tetragonal Co5Al4Ge [P4/mmm] was studied in r²SCAN, where its log moment slope with log volume equals 2.28 and its hydrostatic bulk modulus equals 182 GPa.
triclinic CoSn2V3(PO4)6 [P1] was studied in r²SCAN+U, where its effective density of valence states at 300 K equals 3.3e+20 per cm³, its distance to the next valence band of its spin equals 0.11 eV and its distance to the valence top of the other spin equals 0.29 eV.